Task: estimate the r2SCAN result for the 17 non-hydroxyl O atoms (those within 4 Å of the defect) at an O vacancy holding two H (charge +2; as one H on metal and a hydroxyl; the missing O was bonded to 2 In and 2 Ga; nearest metals Ga at 1.8 Å, In at 2.0 Å, Ga at 2.4 Å, In at 2.6 Å and In at 3.7 Å) in a-InGaZnO4 obtained at a quenching rate of 270 K ps⁻¹ (remark: not checked against measurements; a learned potential made the glass; without the cell's charged background, about 0.2 eV higher per unit of positive charge).
Answer: mean initial-state O 1s binding-energy shift (relative to the same atoms without the defect) 0.30 eV